Computed values

With r2SCAN+rVV10, we obtain for a surface Cu atom (bonded to 9 Cu, and to Al of the adsorbate; level with the adsorbate-free surface's top heavy atom; one of 3 alike) beside the adsorbed product of the step AlMe2* → AlMe* + Me* (earlier: AlMe3 monomer dissociates at its bond to Me) on clean Cu(111) (coverage 1.14 per nm²) (remark: the product may have lower forms) a shortest bond length Cu-Cu of 2.48 Å, a longest bond length Cu-Cu of 2.57 Å and a bond length Cu-Al (to the adsorbate) of 2.40 Å.